We ran DFT-PBEsol on a Se_Cl center in a sheet of Ge4P2BrCl (1-in-4 replacement) (remark: doubtful) and found that its net spin magnetic moment per cell is 0.338 μ_B and its maximum site-projected spin moment is 0.030 μ_B. When a thin (001)-oriented layer of burnt lime (CaO) (about 14 Å thick, with strontium in place of the outermost calcium) is calculated with hybrid DFT (HSE06), the IP is 3.9 eV. We ran DFT-PBEsol on a neutral H_i center in lutetium dihydride (LuH2) (space group I4/mmm, no. 139) (24-atom supercell at -2% equibiaxial strain parallel to (001), H-rich growth conditions) and found that its E_form is -0.4 eV. We ran r2SCAN+D3(BJ) on a Br_I center (site 2 of 2) in β-bismuth(I) iodide (1-in-12 replacement) and found that its a-axis lattice constant is 14.90 Å, its cell parameter along the b axis is 4.359 Å, its unit cell dimension c is 10.64 Å, its average nearest-neighbor distance at the 2-coordinate dopant site is 2.945 Å and its volume change per atom is -0.985 %. We ran PBE+D3(BJ) on ScSbSeTe2 (space group Cm, no. 8) and found that its computed band gap Eg is 0.2 eV. We ran DFT (r2SCAN) on Cs2PbSnCl6 (space group Fm-3m, no. 225) and found that its ΔEf is -1.7 eV per atom. When ZrIrNi2Si4 (space group Pm) is calculated with PET-OMat-S (machine-learned potential), the average volume per atom is 14 A^3/atom. When a thin (10-10)-oriented layer of TiCrSb2 (about 14 Å thick, with phosphorus in place of the outermost antimony) is calculated with DFT-PBEsol, the mean nearest-neighbour (NN) spacing is 2.615 Å, the z_max − z_min of the atomic positions is 11.73 Å and the minimum distance d_min from a substitution site to any atom in the rest of the slab is 2.448 Å.